DFT results

When O interstitial near the amorphous SiO2/amorphous InGaZnO4 interface (1.2 Å into the amorphous InGaZnO4 from interface 1, bonded to 1 In + 1 O at charge +2, bonded to 2 Ga + 1 In at charge -2) is calculated with HSE06 (remark: one site in one model; includes a wider rearrangement of the stack; not converged with the cell's size; this method missed its lab check), the thermodynamic transition level ε(+2/+1) relative to the valence band maximum of amorphous InGaZnO4 is 1.11 eV, the trap depth below the conduction band of amorphous InGaZnO4, +2/+1 transition is 1.51 eV, the thermodynamic transition level ε(+2/+1) relative to the valence band maximum of amorphous SiO2 is 1.49 eV and the trap depth below the conduction band of amorphous SiO2, +2/+1 transition is 5.98 eV.